Calculated properties

At the r2SCAN+rVV10 with independent particles and HSE06's gap, at 589 nm level, Al5Nb3O12 (P63/mmc) shows a birefringence at 589 nm (if below the direct band gap) of 1.095 and a real part of the refractive index at 589 nm (provided the direct gap exceeds the photon energy) of 2.79.